As3 Cd3 S2 Sc3 Se1 in Cm
functional: HSE06
remark: doubtful: it includes the strain energy of another functional's geometry
E$_{mix}$ (ref. CdScAsS and CdScAsSe, both R3m): 0.036 meV atom⁻¹